Simulation summary

## Pt4NiGa (Cmmm), (100) surface, 7.8 Å film
DFT (PBEsol) results
surface energy σ: 2.12 J/m²

## SrAuIn(100) surface (No. 62), 7.7 Å thick film
DFT (r2SCAN) results
surface energy σ: 0.81 J/m²

## MgGa$_{5}$(100) surface (No. 12), 9.1 Å thick film
DFT (r2SCAN) results
remark: doubtful: it includes the strain energy of another functional's geometry
surface energy σ: 0.54 J/m²

## Mn2Co2SiGe (P-6m2), (11-20) surface, 4.0 Å film
vdW-DF2 results
remark: doubtful: it includes the strain energy of another functional's geometry
surface energy σ: 1.10 J/m²

## Mg$_{3}$La$_{3}$PdAu$_{2}$(10-10) surface (No. 189), 13.4 Å thick film
DFT (PBEsol) results
surface energy σ: 1.11 J/m²

## VIr$_{8}$Ni$_{2}$(100) surface (No. 12), 19.5 Å thick film
MS1 results
remark: doubtful: it includes the strain energy of another functional's geometry
surface energy σ: 2.87 J/m²

## La$_{5}$IrGa$_{2}$(100) surface (No. 55), 15.8 Å thick film
DFT (r2SCAN) results
surface energy σ: 0.75 J/m²

## Ni$_{4}$Zn$_{3}$Ge(100) surface (No. 139), 5.7 Å thick film
DFT-LDA results
remark: doubtful: it includes the strain energy of another functional's geometry
surface energy σ: 2.23 J/m²

## Nb$_{8}$In(110) surface (No. 139), 20.8 Å thick film
hybrid DFT (HSE06) results
remark: doubtful: it includes the strain energy of another functional's geometry
surface energy σ: 2.68 J/m²

## La$_{2}$NiCuO$_{6}$(11-20) surface (No. 148), 10.9 Å thick film
hybrid DFT (HSE06) results
remark: doubtful: it includes the strain energy of another functional's geometry
surface energy σ: 0.83 J/m²

## Ca$_{2}$MgO$_{3}$(100) surface (No. 71), 9.7 Å thick film
MS-PBEl results
remark: doubtful: it includes the strain energy of another functional's geometry
surface energy σ: 1.56 J/m²

## Sc$_{6}$AgTe$_{2}$(10-10) surface (No. 189), 13.5 Å thick film
DFT (r2SCAN) results
surface energy σ: 0.96 J/m²

## Y$_{2}$Cu$_{2}$Ga(010) surface (No. 15), 8.1 Å thick film
DFT (r2SCAN) results
surface energy σ: 1.36 J/m²

## CdZn$_{4}$S$_{2}$Te$_{3}$(010) surface (No. 8), 8.3 Å thick film
WC results
remark: doubtful: it includes the strain energy of another functional's geometry
surface energy σ: 0.37 J/m²

## Cd3SSeTe (1 0 0) surface (Imm2), d_slab = 6.5 Å
WC results
remark: doubtful: it includes the strain energy of another functional's geometry
surface energy σ: 0.34 J/m²

## BeCdSn2As4 (I-4), (100) surface, 14.5 Å film
hybrid DFT (HSE06) results
surface energy σ: 0.75 J/m²

## NbNi$_{3}$(0001) surface (No. 194), 6.4 Å thick film
r²SCAN+rVV10 results
surface energy σ: 2.62 J/m²

## Pd4Cu5 (I4/mmm), (100) surface, 8.0 Å film
MACE-MPA-0 (machine-learned potential) results
surface energy σ: 1.53 J/m²

## PdZn$_{8}$(110) surface (No. 139), 11.5 Å thick film
DFT-LDA results
remark: doubtful: it includes the strain energy of another functional's geometry
surface energy σ: 1.84 J/m²

## CaYAuGe(110) surface (No. 216), 5.0 Å thick film
hybrid DFT (HSE06) results
remark: doubtful: it includes the strain energy of another functional's geometry
surface energy σ: 0.71 J/m²

## NiAgIn2 (Imm2), (010) surface, 10.8 Å film
PET-OMat-S (machine-learned potential) results
remark: doubtful: the cell's symmetry or starting geometry may have kept it from a lower structure
surface energy σ: 0.82 J/m²

## InGa$_{3}$N$_{2}$Sb$_{2}$(11-20) surface (No. 160), 3.8 Å thick film
DFT (PBEsol) results
surface energy σ: 0.16 J/m²

## La$_{3}$Zn$_{2}$Al(110) surface (No. 123), 10.4 Å thick film
DFT (PBEsol) results
surface energy σ: 0.87 J/m²

## V$_{2}$TaNbO$_{8}$(010) surface (No. 71), 9.8 Å thick film
hybrid DFT (HSE06) results
remark: doubtful: it includes the strain energy of another functional's geometry
surface energy σ: 1.38 J/m²

## Ba$_{2}$ZnIn(110) surface (No. 225), 5.8 Å thick film
DFT (PBEsol) results
surface energy σ: 0.48 J/m²

## ZrFe$_{4}$Si$_{2}$(001) surface (No. 136), 7.3 Å thick film
PET-OMat-S (machine-learned potential) results
surface energy σ: 2.53 J/m²

## NiNbGe$_{2}$(100) surface (No. 129), 11.0 Å thick film
HSE12s results
remark: doubtful: it includes the strain energy of another functional's geometry
surface energy σ: 1.93 J/m²

## Co6Pd (R-3m), (11-20) surface, 6.3 Å film
PET-OMat-S (machine-learned potential) results
surface energy σ: 2.13 J/m²

## Bi2InS4Cl (C2/m), (010) surface, 5.8 Å film
r²SCAN+rVV10 results
remark: doubtful: it includes the strain energy of another functional's geometry
surface energy σ: 0.72 J/m²

## PbSnSTe(010) surface (No. 8), 4.3 Å thick film
DFT-LDA results
remark: doubtful: it includes the strain energy of another functional's geometry
surface energy σ: 0.37 J/m²

## Mg2Cd3S5 (R-3m), (11-20) surface, 3.8 Å film
hybrid DFT (HSE06) results
remark: doubtful: it includes the strain energy of another functional's geometry
surface energy σ: 0.51 J/m²

## BaMgBiH (P4/nmm), (100) surface, 9.4 Å film
MACE-MPA-0 (machine-learned potential) results
surface energy σ: 0.59 J/m²